Q: What does r2SCAN give for Al1 B2 Mn1 Sc2 (space group Cm, No. 8)?
A: The total magnetic moment per atom is 0.0 μB/atom.

Q: What does r2SCAN give for LaPt (space group Cmcm)?
A: The total magnetic moment per atom is 0.0 μB/atom.

Task: estimate the r2SCAN result for Mn4 Os5 Tc1 (space group P4/mmm, No. 123).
Answer: total magnetic moment per atom 0.0 μB/atom

Q: What does r2SCAN give for H1 Li2 Mn2 N6 Y1 Zr2 (space group Cm, No. 8)?
A: The total magnetic moment per atom is 0.0 μB/atom.

Task: estimate the r2SCAN result for Co12 Fe2 P7 (space group P-6, No. 174).
Answer: total magnetic moment per atom 0.3 μB/atom

Q: What does r²SCAN+rVV10 give for Ga1 Ni1 S4 Sb1 (space group Pnma, No. 62)?
A: The total magnetic moment per atom is 0.0 μB/atom.

Q: What does r²SCAN+rVV10 give for LiSrAs (space group Pnma)?
A: The total magnetic moment per atom is 0.0 μB/atom.

Task: estimate the r2SCAN result for Br3 Cl6 Cu2 Rb3 (space group R-3c, No. 167).
Answer: total magnetic moment per atom 0.0 μB/atom